Calculated properties

r2SCAN run on Ni2Cl5F3 (space group Cm, no. 8) (remark: not the ground state; doubtful) finished: volume = 22.5 Å³/atom
PBEsol run on KHBr2 (space group I4/mcm, no. 140) (remark: without LO-TO splitting) finished: highest zone-center phonon frequency = 1035 cm-1
r2SCAN run on Ba2AgCuP2 (space group P-6m2, no. 187) finished: computed band gap = 0.00 eV
r2SCAN run on AuPbBi (space group F-43m, no. 216) (remark: doubtful) finished: density of states within about 0.4 eV of the Fermi level = 0.356 states/eV per atom
PBEsol run on CaPdNiP2 (space group I-4m2, no. 119) finished: bulk modulus = 129 GPa
HSE06 run on BaAl2C2 (space group P-3m1), on the lattice of SrAl2C2 (remark: doubtful) finished: computed smallest direct gap = 0.924 eV
PBEsol run on BaAu3Ga2 (space group P6/mmm, no. 191) finished: resistivity times mean free path, ρλ (in the basal plane) = 17.10 10⁻¹⁶ Ω m², resistivity times mean free path, ρλ (along c) = 7.909 10⁻¹⁶ Ω m², Poisson's ratio (Hill average) = 0.355, longitudinal speed of sound in a polycrystal = 3.248 km/s, transverse speed of sound in a polycrystal = 1.540 km/s, elastic Debye temperature = 186.6 K
PET-MAD-S 1.6+D3(BJ) (machine-learned potential) run on KLi3TiS4 (space group P-43m, no. 215) finished: bulk modulus = 27 GPa